DFT results

r²SCAN+rVV10 predicts that a neutral Co vacancy (V<sub>Co</sub>) in ThCoSi<sub>3</sub> (space group #107) (calculated in a cell of 25 atoms) has a density of states within about 0.4 eV of the Fermi energy of 0.372 states/eV per atom.

PW91 predicts that the LiBO<sub>2</sub>(110) surface (space group #122) (t<sub>film</sub> = 8.9 Å) (remark: doubtful: it includes the strain energy of another functional's geometry) has a specific surface energy of 0.7 J/m2.

HSE06@PBE gives the Sr<sub>2</sub>SeS(110) surface (space group #123) (t<sub>film</sub> = 6.2 Å) an ionization potential (IP) of 5.2 eV.

PBE gives the W<sub>3</sub>MoSi<sub>8</sub>(010) surface (space group #65) (t<sub>film</sub> = 3.9 Å) a specific surface energy of 2.4 J/m2.